First-principles data

Formula	Space group	Method	Remark	ΔEf [eV atom⁻¹]
AuCr₂N	Pmmn	PBEsol	not the ground state; doubtful	-0.28
rosiaite-type lead metaantimonate	-	PBEsol	-	-1.52
CuPd₅Ti₂	I4/mmm	r²SCAN	-	-0.53
IrFe₃	P6₃/mmc	r²SCAN	doubtful: a missing or small moment may come from starting with too little spin, or none	0.43
TaPtSe2Te2	P-3m1	rVV10	-	-0.29
Ni₆RhFe	Fmmm	MACE-MPA-0 (machine-learned potential)	-	-0.02
Pt₅NiRh₄	P3m1	r2SCAN+rVV10	doubtful: it includes the strain energy of another functional's geometry	0.04
Ni₃Mn₈Nb	P3m1	r²SCAN	doubtful	0.22
ordered Sn₂.₅Si₀.₅C₂	R3m	r2SCAN+rVV10	-	0.69
SnIn₂ZnAs₄	I4̄2m	LDA	-	-0.18
ordered Bi₂Se₁.₅Te₁.₅	R3m	rev-vdW-DF2	-	-0.32
Co₃Fe₃Mn₂Hf₄	P1̄	r²SCAN	doubtful: it includes the strain energy of another functional's geometry	-0.24
BaSr2Bi2O6	I4/mmm	r²SCAN	-	-2.14
AlIrZr	P6̄2m	r²SCAN	doubtful: it includes the strain energy of another functional's geometry	-1.03
Mo₅VN₃	P3m1	PET-OMAD-S (machine-learned potential)	-	-0.55
Pd5AuAgIn5	Cm	r²SCAN	doubtful: it includes the strain energy of another functional's geometry	-0.40
Sn₃Pt₂	R3̄c	MACE-MPA-0 (machine-learned potential)	-	-0.46
In₆N₂P₃Sb	Pm	HSE06	doubtful: it includes the strain energy of another functional's geometry	-0.01
Rb2SeCl6	Fm-3m	HSE06	-	-1.14
Ni₃Ir₅	I4̄m2	HSE06	doubtful: it includes the strain energy of another functional's geometry	0.18
W8SiC3	R-3m	rMS-RPBEl	-	0.36
Ba₂Cs₂STe₂	C2/m	WC	doubtful: it includes the strain energy of another functional's geometry	-1.56
In₂MgSeSTe₂	Pc	LDA	doubtful: it includes the strain energy of another functional's geometry	-0.57
Ir₃Pd₃Cr₂	Fmmm	PET-OMat-S (machine-learned potential)	-	-0.03